First-principles data

compound & symmetry & system & method & remark & result \\
\hline
amorphous SiO$_2$ bearing 1.4 free OH groups per nm² & - & ligand transfer O* + NbF5 → O-NbF4* + F*, which hands F to a top Si atom (originally bonded to 4 O), periodic surface cell, 1.45 nm² in area & RPBE//r2SCAN+rVV10 & not checked against measurements; a lower path may exist; one patch of a glass that a learned potential made; the site is in a strained three-membered ring; the surface is metastable, as it has a lower form & energy barrier from the adsorbed state 0.94 eV; relative energy of the transition state, with the separated reactants as zero 1.35 eV; E$_a$,rev 1.39 eV; max_(i<j) (E$_j$ − E$_i$) along the reaction path 1.35 eV \\
indium gallium zinc oxide & R3m & Pb-for-In substitution & DFT-HSE06 & a further charge may be stable; this method missed its lab check & highest stable charge state 1 e; lowest stable defect charge state -1 e \\
AlMe3 adsorbed on fluorinated monoclinic HfO2(001), with 7.6 bridging F per nm² & - & coverage 0.95 per nm², intact & r2SCAN+rVV10 & one of several forms of this termination; the surface is metastable, as it has a lower form & adsorbate charge state from Bader charge analysis (net charge, electron gain negative) 0.19 e; adsorption-induced vacuum level shift 0.19 eV \\
clean ruthenium (0001) surface & - & reaction Hf(NMe2)4 → Hf(NMe2)3* + NMe2* (Hf(NMe2)4 = tetrakis(dimethylamido)hafnium) at a full inhibitor layer of 3-hexyne (bound by hexyne → C6H9* + ½ H2; 3.2 per nm²), 1.57 nm² periodic slab, gas held at 10 Pa & transition-state theory on rev-vdW-DF2//r2SCAN+rVV10 & not checked against measurements; from a constrained structure, not a true saddle; with estimated vibrations & log10 of the rate constant from the adsorbed state in s⁻¹ at 250 °C -25.0 \\